Simulation summary

Q: What does PBE+U give for rhombohedral Mg-Gd-Co-Ni compound MgGd2Co6Ni3 [No. 160]?
A: The mean atomic volume is 14.2 Å^3/atom.

Q: What does GGA-PBEsol give for tetragonal SrSc2TiO6 (strontium scandium titanium oxide) [No. 123]?
A: The mean atomic volume is 12.3 Å^3/atom.